tetragonal In2Se5 in #87 by PET-MAD-S 1.6 (machine-learned potential) => ΔE_f -0.45 eV/atom
orthorhombic YIrGe in #62 by PET-MAD-S 1.6 (machine-learned potential) => ΔE_f -1.03 eV/atom
scrutinyite (lead dioxide) by LDA (remark: doubtful: it includes the strain energy of another functional's geometry) => ΔE_f -1.16 eV/atom; vs experiment: formation enthalpy = -265.95 kJ/mol (α (columbite type))
monoclinic Cs2SrSn2S4 in #12 by BLYP (remark: doubtful: it includes the strain energy of another functional's geometry) => ΔE_f -1.13 eV/atom
orthorhombic Bi2SeO6 in #68 by SevenNet-0 (machine-learned potential) => ΔE_f -1.06 eV/atom
NdSBr in P21/c by r2SCAN (remark: doubtful: it includes the strain energy of another functional's geometry) => ΔE_f -2.40 eV/atom
orthorhombic InPd4Sb3 in #44 by PBEsol => ΔE_f -0.47 eV/atom
monoclinic AuAgCuIn3 in #12 by GAM (remark: doubtful: it includes the strain energy of another functional's geometry) => ΔE_f 0.04 eV/atom
rhombohedral LaY3Zn3Ga in #160 by PBEsol => ΔE_f -0.40 eV/atom
monoclinic TaNb3As2P2 in #8 by BLYP (remark: doubtful: it includes the strain energy of another functional's geometry) => ΔE_f -0.63 eV/atom
tetragonal MoPt4 in #139 by HSE06 (remark: doubtful: it includes the strain energy of another functional's geometry) => ΔE_f -0.23 eV/atom
Ba2IrCuO6 in I4/m by N12 (remark: doubtful: it includes the strain energy of another functional's geometry) => ΔE_f -1.51 eV/atom
hexagonal La6RuSn2 in #189 by HSE06 (remark: doubtful: it includes the strain energy of another functional's geometry) => ΔE_f -0.59 eV/atom
orthorhombic Ru2Ni3Al5 in #65 by r2SCAN => ΔE_f -0.72 eV/atom
tetragonal MoNi8 in #139 by r2SCAN (remark: doubtful: it includes the strain energy of another functional's geometry) => ΔE_f 0.00 eV/atom
orthorhombic HfZr2Ti2N5 in #71 by OFR2 (remark: doubtful: it includes the strain energy of another functional's geometry) => ΔE_f -1.94 eV/atom
tetragonal Ba2MgF6 in #139 by r2SCAN+SOC (remark: doubtful: it includes the strain energy of another functional's geometry) => ΔE_f -4.07 eV/atom
monoclinic Al2Ga4SeS5 in #8 by rMS-RPBEl (remark: doubtful: it includes the strain energy of another functional's geometry) => ΔE_f -0.65 eV/atom
Zn4SSe2Te in R3m by vdW-DF3-opt2 (remark: doubtful: it includes the strain energy of another functional's geometry) => ΔE_f -0.62 eV/atom
rhombohedral MgHfSn2 in #166 by HSE06 (remark: doubtful: it includes the strain energy of another functional's geometry) => ΔE_f -0.18 eV/atom
RbTlIn2I4 in P2/m by PET-MAD-S 1.6 (machine-learned potential) => ΔE_f -0.99 eV/atom
monoclinic PtCoNiCu3 in #8 by MS0 (remark: doubtful: it includes the strain energy of another functional's geometry) => ΔE_f -0.05 eV/atom
Al4GaN3As2 in P1 by vdW-DF-cx (remark: doubtful: it includes the strain energy of another functional's geometry) => ΔE_f -0.82 eV/atom
monoclinic Y6Ga6Se2S in #12 by PET-MAD-S 1.6 (machine-learned potential) => ΔE_f -1.36 eV/atom